DFT results

At the r2SCAN50 level, monoclinic Bi₃GaS₃Te₂Se (Pm) (remark: doubtful: it includes the strain energy of another functional's geometry) shows a mixing energy relative to Bi₃GaS₃Te₃ and Bi₃GaS₃Se₃ in the Pm structure of -3.494 meV per atom.